{"formula": "diamond NV⁻ (cap Si+Si+Si)", "xc": "r²SCAN hyperfine tensor with core polarisation", "¹³C isotropic hyperfine constant a at the C1 site [MHz]": 129}